[r2SCAN] UCo2B2 (uranium cobalt boride) [I4/mmm], no spin: ΔH_f = -0.33 eV per atom
[r2SCAN] LiLa2MoO6 [P21/c]: ΔH_f = -3.01 eV per atom
[HSE06] gamma-Li3PS4: ΔH_f = -1.04 eV per atom
[r2SCAN+rVV10] MnNa2TeO6 [P-31c]: ΔH_f = -1.81 eV per atom
[r2SCAN] GaSi8P [R3m]: ΔH_f = -0.09 eV per atom
[PBE] SrLaCrO4 (strontium lanthanum chromium oxide) [I4mm]: ΔH_f = -2.78 eV per atom
[r2SCAN+U] perovskite VDyO3: ΔH_f = -3.32 eV per atom
[r2SCAN] Zr5Ta3N4 (zirconium tantalum nitride) [P4mm]: ΔH_f = -1.30 eV per atom